Computed values

compound, space group, case, method, remark, result
monoclinic Ga2O3, -, "N_O-Ti_Ga complex, ground-state structure at each charge state q", hybrid DFT (HSE06), the pair may not be bound; not checked against measurements, "lowest diagonal component of the elastic dipole tensor in its principal axes, for charge state +2 and a Fermi level at the valence band edge (positive if it swells the crystal) -4.6 eV; elastic dipole tensor, middle principal component, q = +2, E_F at VBM, positive if the defect expands the lattice 7.5 eV; P_1 in the +2 charge state for E_F = E_v (elastic dipole principal values ordered P_1 ≥ P_2 ≥ P_3, positive for dilatation of the crystal) 10.7 eV"
cubic BP, -, "point defect Sb_B, charge state +1, 1 unpaired electron", DFT (r2SCAN), -, distance between Sb and its nearest P neighbour 2.37 Å; spring constant for stretching between antimony and the closest phosphorus atom 14.6 eV/Å²; distance from Sb to each of its 2nd to 4th closest P neighbours 2.38 Å; bond-stretching force constant between antimony and each of its 2nd to 4th closest phosphorus atoms 13.1 eV/Å²
a free-standing (100) film of 6 cation layers cut from antipolar orthorhombic (Pbca) ZrO2, -, "indexed on a 10.1 × 5.3 × 5.1 Å cell, 2×1 cell, bare", r2SCAN on r2SCAN+rVV10 geometries, not checked against measurements, surface energy (mean of both faces) 1.7 J/m²; E − E(bulk monoclinic P21/c) 526.2 meV per cation; parent-crystal ΔE vs. bulk monoclinic (P21/c) 39.8 meV per cation; absolute value of the vacuum-level discontinuity across the film 0.00 eV
peroxide defect formed by hole self-trapping (charge state +2) in amorphous In-Ga-Zn-O (In:Ga:Zn = 2:1:2), -, "on atoms within a few Å of an O site at the top of the valence band, originally bonded to In at 2.06 Å, In at 2.08 Å, Zn at 2.09 Å, Zn at 2.20 Å, Fermi level at the conduction band minimum, against the perfect film", DD-PBE0, "a learned potential made the glass; not checked against measurements, and a related check on crystals missed; one site in one model", energy of formation for charge state +2 4.01 eV
InSb, F-43m, "intrinsic stacking fault on (111), under 2% tensile biaxial strain in the plane", LDA on r2SCAN geometries, -, "−eΔφ across the fault, going toward the cation face (φ = electrostatic potential) 0.005 eV"
nitrogen substituting for oxygen in amorphous InGaZnO4 with a low density of 4.75 g/cm³, -, "parent site O, CN = 3: Zn (2.06 Å), In (2.07 Å), In (2.09 Å)", hybrid DFT (HSE06), "a learned potential made the glass; not checked against measurements, and a related check on crystals missed; one site in one model", "incorporation energy of ½N2 into the O vacancy (initial charge 0, final charge -1, Fermi energy at the CBM, negative if exothermic) 1.27 eV; incorporation energy of ½N2 into the O vacancy (initial charge +2, final charge -1, Fermi energy at the CBM, negative if exothermic) 0.02 eV"
gas-phase oxidative addition WCp2 + CH4 → WH(CH3)Cp2, -, -, ωB97M-V//ωB97X-D3(BJ), -, tunneling factor κ from the Eckart model at 100 °C for the triplet pathway's highest transition state 1.7; tunneling factor κ from the Eckart model at 200 °C for the triplet pathway's highest transition state 1.4; tunneling factor κ from the Eckart model at 300 °C for the triplet pathway's highest transition state 1.2; tunneling factor κ from the Eckart model at 400 °C for the triplet pathway's highest transition state 1.2
AlN, "P63mc, no. 186", "ordered alloy formed by replacing 1 out of every 8 N atoms with S, wurtzite, charge-neutral Al8N7S supercell, space group P3m1, uniaxial tension along [0001], other stress components relaxed", DFT (r2SCAN), "run without spin, though a magnetic state lies lower at the highest stress", stored elastic energy at 1% elongation 1.1 meV/atom; stored elastic energy at 2.5% elongation 6.9 meV/atom; stored elastic energy at 5% elongation 27.4 meV/atom; stored elastic energy at 7.5% elongation 60.7 meV/atom; stored elastic energy at 10% elongation 104.7 meV/atom; stored elastic energy at 11.8% elongation 142.2 meV/atom